Simulation summary

crystal; symmetry; case; method; remark; result
ordered MgSe₀.₅Te₀.₅; P4/mmm, #123; -; PET-MAD-S 1.6 (machine-learned potential); -; lowest zone-center optical phonon frequency (negative if imaginary) -47.86 cm⁻¹
MgO₃Zn₂; P3m1, #156; +1% biaxial strain in the (0001) plane; GGA-PBEsol; -; "lowest zone-center optical phonon frequency (negative if imaginary) 81.95 cm⁻¹; κ_l,avg (300 K) 33.80 W/m-K; phonon thermal conductivity perpendicular to the c-axis at 300 K 37.14 W/m-K; phonon thermal conductivity along the c-axis at 300 K 27.11 W/m-K; mean phonon thermal conductivity κ_ph at 300 K, excluding phonon-isotope scattering 36.29 W/m-K"
tetragonal scheelite BiVO4; I41/a; -; r²SCAN; -; lowest zone-center optical phonon frequency (negative if imaginary) 55.49 cm⁻¹
B6NP5; Pmm2; -; GGA-PBEsol; -; lowest zone-center optical phonon frequency (negative if imaginary) 200.8 cm⁻¹
ordered Ba₀.₅Sr₀.₅Ni₂; Immm, #71; -; HSE; -; lowest zone-center optical phonon frequency (negative if imaginary) 73.37 cm⁻¹
Cd₃Hg₂S₇Zn₂; R3m, #160; -; GGA-PBEsol; -; "lowest zone-center optical phonon frequency (negative if imaginary) 18.44 cm⁻¹; κ_l,avg (300 K) 1.855 W/m-K; phonon thermal conductivity perpendicular to the c-axis at 300 K 2.107 W/m-K; phonon thermal conductivity along the c-axis at 300 K 1.350 W/m-K; mean phonon thermal conductivity κ_ph at 300 K, excluding phonon-isotope scattering 1.881 W/m-K"
InNi₃; I4/mmm, #139; -; AM05; -; lowest zone-center optical phonon frequency (negative if imaginary) 140.7 cm⁻¹
Ag₄CaPd₂; I4/mmm, #139; -; HSE; -; lowest zone-center optical phonon frequency (negative if imaginary) 58.83 cm⁻¹
Si2GeSn; P3m1; -; GGA-PBEsol; -; lowest zone-center optical phonon frequency (negative if imaginary) 43.65 cm⁻¹
ordered Hg₀.₆Zn₀.₄S; R3m, #160; -; PET-MAD-S 1.6 (machine-learned potential); -; "lowest zone-center optical phonon frequency (negative if imaginary) 19.23 cm⁻¹; κ_l,avg (300 K) 0.777 W/m-K; phonon thermal conductivity perpendicular to the c-axis at 300 K 0.918 W/m-K; phonon thermal conductivity along the c-axis at 300 K 0.495 W/m-K; mean phonon thermal conductivity κ_ph at 300 K, excluding phonon-isotope scattering 0.785 W/m-K"
Ti4GaPb; P-6m2; -; HSE; -; lowest zone-center optical phonon frequency (negative if imaginary) 79.03 cm⁻¹
CaSnF6; Fm-3m; -; GGA-PBEsol; -; "lowest zone-center optical phonon frequency (negative if imaginary) -28.48 cm⁻¹; ⟨ε_∞⟩ 1.912; polarization-averaged long-wavelength refractive index 1.383; optical anisotropy Δn (n_e − n_o) 0.000"
In3Ga2N4As; R3m; -; PET-OMAD-S (machine-learned potential); -; lowest zone-center optical phonon frequency (negative if imaginary) 42.14 cm⁻¹
CGe₃; P3m1, #156; -; GGA-PBEsol; -; lowest zone-center optical phonon frequency (negative if imaginary) 64.19 cm⁻¹
Ge₂Hf₂NbTi; P4̄m2, #115; -; GGA-PBEsol; -; "lowest zone-center optical phonon frequency (negative if imaginary) 96.18 cm⁻¹; 300 K lattice-scattering resistivity in the basal plane 24.25 micro-ohm cm; e-ph resistivity at 300 K (I ∥ c) 34.51 micro-ohm cm; λ 0.321; electronic MFP λ_e (T = 300 K) 6.000 nm"
SrTi2N3; Immm; -; MACE-MPA-0 (machine-learned potential); -; lowest zone-center optical phonon frequency (negative if imaginary) 99.57 cm⁻¹
ordered Zr₀.₅Ti₁.₅N; Amm2, #38; -; GGA-PBEsol; -; lowest zone-center optical phonon frequency (negative if imaginary) 70.56 cm⁻¹
F₆InRbSn; P1, #1; -; r²SCAN; doubtful; "lowest zone-center optical phonon frequency (negative if imaginary) 38.69 cm⁻¹; ⟨ε_∞⟩ 2.479; polarization-averaged long-wavelength refractive index 1.575"
Ru2Co2Ni; P2/m; -3% biaxial strain in the (001) plane; GGA-PBEsol; -; lowest zone-center optical phonon frequency (negative if imaginary) 94.14 cm⁻¹
CdMg₄Rh; P4/mmm, #123; -; HSE; -; lowest zone-center optical phonon frequency (negative if imaginary) 59.00 cm⁻¹
InAlB2N4; Pmm2; -; PET-OMat-S (machine-learned potential); -; lowest zone-center optical phonon frequency (negative if imaginary) 150.4 cm⁻¹
BGa₃N₂P₂; P3m1, #156; -; r²SCAN; -; lowest zone-center optical phonon frequency (negative if imaginary) 75.33 cm⁻¹
MgO₃Sn; Cmcm, #63; -; GGA-PBEsol; -; lowest zone-center optical phonon frequency (negative if imaginary) -65.97 cm⁻¹
TeYZr; P4/nmm, #129; -; MACE-MPA-0 (machine-learned potential); -; lowest zone-center optical phonon frequency (negative if imaginary) 67.18 cm⁻¹